## Zn2Mg2SeTe3 (P-4m2), [100]–[001] shear strain: +1.5%
r²SCAN results
E_strain: 0.467 meV per atom
shear stress τ: 0.338 GPa

## β-TiAl2O5, +2% uniaxial deformation along [001]
GGA-PBEsol results
E_strain: 2.738 meV per atom
applied uniaxial stress (σ > 0 for tension): 4.173 GPa

## SiO2 (C2), +1.5% uniaxial deformation along [100], cell otherwise fixed
GGA-PBEsol results
E_strain: 1.070 meV per atom
applied uniaxial stress (σ > 0 for tension): 1.353 GPa

## GaBNAs (P-6m2), +1% biaxial strain in the (0001) plane, other dimensions held
PET-OMAD-S+D3(BJ) (machine-learned potential) results
E_strain: 4.803 meV per atom
avg. in-plane stress (+ = tension): 4.962 GPa

## Pb4CdSTe4 (R-3m), +0.8% biaxial strain in the (0001) plane
r²SCAN results
E_strain: 0.857 meV per atom
avg. in-plane stress (+ = tension): 0.537 GPa

## ordered Sn0.4Si0.4Ge0.2 (R3m), -2.4% uniaxial deformation along [0001]
GFN1-xTB (tight binding) results
E_strain: 4.288 meV per atom
applied uniaxial stress (σ > 0 for tension): -2.160 GPa

## NaRb2P (P63/mmc), -1.5% equibiaxial strain in (0001)
rSCAN results
E_strain: 1.983 meV per atom
avg. in-plane stress (+ = tension): -0.556 GPa

## BaMg2O3 (Immm), -1.5% biaxial strain in the (010) plane
MACE-MPA-0 (machine-learned potential) results
E_strain: 3.220 meV per atom
avg. in-plane stress (+ = tension): -2.633 GPa

## Mg3N2 (P63/mmc), -2.25% equibiaxial strain in (0001)
r²SCAN results
E_strain: 12.42 meV per atom
avg. in-plane stress (+ = tension): -7.405 GPa

## orthorhombic GeTe, +3% equibiaxial strain in (001)
rVV10 results
E_strain: 10.23 meV per atom
avg. in-plane stress (+ = tension): 1.719 GPa

## Ruddlesden-Popper Ba2SnO4 (I4/mmm), +1.6% biaxial strain in the (001) plane
optB88-vdW results
E_strain: 4.637 meV per atom
avg. in-plane stress (+ = tension): 2.606 GPa

## tetragonal SiS2 (I-42d), +1.6% biaxial strain parallel to (100), zero out-of-plane strain
GGA-PBEsol results
E_strain: 2.546 meV per atom
avg. in-plane stress (+ = tension): 1.140 GPa

## fluorite CaF2, -2.25% uniaxial deformation along [111], cell otherwise fixed
LDA results
E_strain: 3.277 meV per atom
applied uniaxial stress (σ > 0 for tension): -3.758 GPa

## delafossite YCuO2 (R-3m), +2% uniaxial strain along [11-20], other dimensions held
optB88-vdW results
E_strain: 3.135 meV per atom
applied uniaxial stress (σ > 0 for tension): 3.499 GPa

## SnSi2Ge3 (Cm), -2% equibiaxial strain in (001)
r²SCAN results
E_strain: 9.315 meV per atom
avg. in-plane stress (+ = tension): -3.250 GPa

## Ga2In2PAs3 (P3m1), +3.6% uniaxial deformation along [0001], cell otherwise fixed
r²SCAN results
E_strain: 13.54 meV per atom
applied uniaxial stress (σ > 0 for tension): 4.635 GPa